According to PBEsol + Boltzmann transport with a constant mean free path, β-LiSn (DFT-r2SCAN optimised crystal structure) (remark: the same calculation in r2SCAN missed its lab check) has an ordinary Hall effect (OHE) coefficient in a weak a-axis magnetic field at 295 K (negative for electrons) of 7.80 ×10⁻¹⁰ m³/C, a low-field ordinary Hall coefficient RH at 295 K for B ∥ c of 2.07 ×10⁻¹⁰ m³/C and a directional mean of the ordinary Hall coefficient for ωcτ ≪ 1 at 295 K (RH < 0 for electrons) of 5.89 ×10⁻¹⁰ m³/C.

According to LAK + Boltzmann transport with a constant relaxation time, Zr₂TlC MAX phase (DFT-r2SCAN optimised crystal structure) (remark: the same calculation in r2SCAN missed its lab check on Hall coefficients for a constant mean free path; so anisotropic that a polycrystal's value can lie far from the mean) has an ordinary Hall effect (OHE) coefficient in a weak a-axis magnetic field at 295 K (negative for electrons) of 8.66 ×10⁻¹⁰ m³/C, a low-field ordinary Hall coefficient RH at 295 K for B ∥ c of 3.00 ×10⁻¹⁰ m³/C and a directional mean of the ordinary Hall coefficient for ωcτ ≪ 1 at 295 K (RH < 0 for electrons) of 6.77 ×10⁻¹⁰ m³/C.

At the HSE06 + Boltzmann transport with a constant mean free path level, parkerite-type Rh₃Bi₂S₂ (r2SCAN-optimized geometry, lattice parameters a > b > c) (remark: the same calculation in r2SCAN missed its lab check; a component's sign depends on the scattering that is assumed; so anisotropic that a polycrystal's value can lie far from the mean) shows a directional mean of the ordinary Hall coefficient for ωcτ ≪ 1 at 295 K (RH < 0 for electrons) of -0.838 ×10⁻¹⁰ m³/C.

At the HSE06 + Boltzmann transport with a constant mean free path level, BaBi₃ (space group Pm3̄m) (DFT-r2SCAN optimised crystal structure) (remark: the same calculation in r2SCAN missed its lab check; without dispersion, so weakly bound layers or chains may lie too far apart; the lattice has imaginary phonons at 295 K in one or more functionals) shows an ordinary RH at 295 K (low-field limit, negative if electron-like) of 1.36 ×10⁻¹⁰ m³/C.